r²SCAN gives IrCu2Al4 [Cmmm] a worst-axis resistivity scaling figure of merit ρ0 × λ of 20.9 ×10⁻¹⁶ Ω m².